According to r²SCAN, IrRuTiHf in F4̄3m, #216 has an average Bader volume of Hf of 12.1 Å^3, an average Bader volume of Ti of 9.5 Å^3, an average Bader volume of Ru of 19.3 Å^3 and an average Bader volume of Ir of 22.8 Å^3.

According to r²SCAN, Ga₆Zn₆Ca in Immm, #71 has an average Bader volume of Ca of 14.0 Å^3, an average Bader volume of Zn of 15.3 Å^3 and an average Bader volume of Ga of 18.7 Å^3.

According to r²SCAN, InTiHf₆ in P4/mmm, #123 has an average Bader volume of Hf of 21.6 Å^3, an average Bader volume of Ti of 14.8 Å^3 and an average Bader volume of In of 26.9 Å^3.

According to r²SCAN, PtV₃N in C2/m, #12 has an average Bader volume of V of 10.2 Å^3, an average Bader volume of Pt of 19.9 Å^3 and an average Bader volume of N of 9.3 Å^3.

At the r2SCAN+U+rVV10 level, TiPuBr₆ in C2/m, #12 shows an average Bader volume of Pu of 21.3 Å^3, an average Bader volume of Ti of 10.4 Å^3 and an average Bader volume of Br of 36.4 Å^3.

At the r²SCAN level, SnPdMg₂ in P4/mmm, #123 shows an average Bader volume of Mg of 6.4 Å^3, an average Bader volume of Pd of 30.3 Å^3 and an average Bader volume of Sn of 34.5 Å^3.

According to r²SCAN, PtSr₃P₄ in Immm, #71 has an average Bader volume of Sr of 19.6 Å^3, an average Bader volume of Pt of 26.2 Å^3 and an average Bader volume of P of 27.5 Å^3.

At the r2SCAN+U level, Sc₂Co₂Ca₅O₁₂ in C2, #5 shows an average Bader volume of Ca of 11.5 Å^3, an average Bader volume of Co of 6.7 Å^3, an average Bader volume of Sc of 8.8 Å^3 and an average Bader volume of O of 13.8 Å^3.

According to r²SCAN, MnSc₂GeC in P4/mmm, #123 has an average Bader volume of Sc of 10.8 Å^3, an average Bader volume of Mn of 14.1 Å^3, an average Bader volume of Ge of 29.9 Å^3 and an average Bader volume of C of 14.5 Å^3.

At the r²SCAN level, TcWTi in Cmcm, #63 shows an average Bader volume of Ti of 9.6 Å^3, an average Bader volume of W of 17.0 Å^3 and an average Bader volume of Tc of 19.1 Å^3.

At the r²SCAN level, Ga₃U in Pm3̄m, #221 shows an average Bader volume of U of 21.2 Å^3 and an average Bader volume of Ga of 18.6 Å^3.

According to r²SCAN, Co₅MnSc₂B₂ in P4/mbm, #127 has an average Bader volume of Sc of 9.5 Å^3, an average Bader volume of Mn of 12.1 Å^3, an average Bader volume of Co of 12.8 Å^3 and an average Bader volume of B of 8.5 Å^3.